Crystal, Space group, System, Functional, Mean radial shift ⟨Δr⟩ of the defect's first neighbours (negative if inward) [Å], Greatest distance moved by any host atom [Å]
hexagonal YOs₃B₂, P6/mmm, "neutral osmium on the yttrium site (Os_{Y}), 36-atom cell", DFT-r2SCAN, -0.071, 0.146
WMo8, I4/mmm, "neutral Mo vacancy (next to 8 Mo), 27-atom cell", DFT-r2SCAN, -0.001, 0.019
tetragonal Ba₂Au₅As₃, P-4m2, "neutral gold vacancy (V_{Au}) (site 4 of 4), 30-atom cell", DFT-r2SCAN, -0.306, 0.696
orthorhombic calcium hafnium oxide (CaHfO₃), Imma, "neutral hafnium vacancy (V_{Hf}), 30-atom cell", DFT-r2SCAN, 0.101, 0.187
AgInBi, F-43m, "neutral Bi vacancy, 24-atom cell", DFT-r2SCAN, -0.080, 0.113
orthorhombic CdZn₅O₆, C222, "neutral zinc vacancy (V_{Zn}) (site 2 of 3), 24-atom cell", DFT-r2SCAN, 0.248, 0.274
Bi4Sb2SeTe8, P3m1, "neutral Bi-on-Sb antisite (site 2 of 2), 45-atom cell", r²SCAN+D3(BJ), 0.054, 0.080
In4PAsSb2, I-42m, "neutral Sb vacancy, 32-atom cell", DFT-r2SCAN, -0.310, 0.310
tetragonal Y₂Ru₃RhSi₄, P-4m2, "neutral rhodium on the ruthenium site (Rh_{Ru}) (site 3 of 3), 30-atom cell", DFT-r2SCAN, 0.033, 0.033
trigonal Y₂RhGa₆, P-3, "neutral rhodium on the gallium site (Rh_{Ga}), 27-atom cell", DFT-r2SCAN, -0.018, 0.150
tetragonal CeNiB₄, I4/mmm, "neutral cerium vacancy (V_{Ce}) (20-fold site), 24-atom cell", DFT-r2SCAN, -0.001, 0.029
Ta2MoN3, P-62m, "neutral Mo vacancy, 36-atom cell", DFT-r2SCAN, 0.050, 0.136
monoclinic RbNaCuP, P2₁/m, "neutral copper on the sodium site (Cu_{Na}), 32-atom cell", DFT-r2SCAN, -0.096, 0.427
rhombohedral Li₂TlBiCl₆, R-3, "neutral chlorine vacancy (V_{Cl}), 30-atom cell", DFT-HSE06, 0.112, 0.400
PtPd12Bi3, P4/mmm, "neutral Pt-on-Pd antisite (site 2 of 5), 32-atom cell", DFT-r2SCAN, 0.000, 0.018
tetragonal WCo₂Ni, I-4m2, "neutral nickel on the cobalt site (Ni_{Co}) (site 2 of 2), 36-atom cell", DFT-r2SCAN, 0.005, 0.017